Computed values

Crystal & Case & Method & Remark & Result \\
\hline
surface reaction C2H4_ads → CH2CH_ads + H_ads on Rh(111) with 4.0 × 10¹⁴ cm⁻² of preadsorbed C & periodic surface cell of 1.01 square nanometres & r²SCAN+rVV10//rev-vdW-DF2 & the same calculation in rev-vdW-DF2 missed its lab check on clean surfaces' barriers; any barrier to entering the layer is left out; the slab's lower magnetic state isn't used & saddle-point energy with respect to the gaseous reactant -0.74 eV \\
reaction Ru(cymene)(tmm)* → Ru(cyclo[C(CH(CH3)2)CHCHC(CH2)CHCH])(tmm)* + H* on Ru(0001) precovered with 10.1 H per nm² & 1.59 nm² cell, cymene: p-cymene, tmm: trimethylenemethane & RPBE//rev-vdW-DF2 & the search may have missed a lower arrangement of the layer; any barrier to entering the layer is left out & saddle-point energy with respect to the gaseous reactant 1.76 eV \\
reaction MoCp(CO)2(NO)* → Mo(cyclo[CCHCHCHCH])(CO)2(NO)* + H* on Mo(110) precovered with 1.1 (Cp) per nm² & periodic surface cell of 1.75 square nanometres & RPBE//rev-vdW-DF2 & the barrier may be too high, as the path starts above the reactants' lowest state & saddle-point energy with respect to the gaseous reactant -0.99 eV \\
the reaction SiF2I2* → SiFI2* + F* on Si-terminated tetragonal MoSi2(112) & - & RPBE//rev-vdW-DF2 & - & saddle-point energy with respect to the gaseous reactant 1.39 eV \\
AlH(CH3)2* dissociation to Al(CH3)2* + H* over Cu-precovered (21.9 nm⁻²), Al-terminated θ-CuAl2(001) & periodic surface cell of 1.46 square nanometres & optB88-vdW//rev-vdW-DF2 & the same calculation in rev-vdW-DF2 missed its lab check on clean surfaces' barriers; the layer has a lower arrangement that the search missed; the barrier may be too high, as the path starts above the reactants' lowest state; the surface itself rearranges; counts from the reactant's rearranged layer; the layer is metastable; the top lies below the separated reactants or products & saddle-point energy with respect to the gaseous reactant -1.77 eV; coverage-induced shift of the transition-state energy from its clean-surface value, both relative to the gas phase -0.63 eV \\
loss of one H atom from adsorbed CH3CH2CH3 to the Ir(211) surface, leaving CH3CH2CH2* and H* & - & RPBE//rev-vdW-DF2 & - & saddle-point energy with respect to the gaseous reactant 0.63 eV \\
the reaction TiBr4* → TiBr3* + Br* on Si-terminated C54-TiSi2(111) precovered with 10.3 Cl per nm² & 1.36 nm² cell & RPBE//rev-vdW-DF2 & the layer has a lower arrangement that the search missed; the saddle has no imaginary mode on a rigid slab; the surface itself rearranges; counts from the reactant's rearranged layer; the top may be too high, as its layer is in a higher form than the reactant's; may include a further rebuilding of the surface & saddle-point energy with respect to the gaseous reactant 2.07 eV \\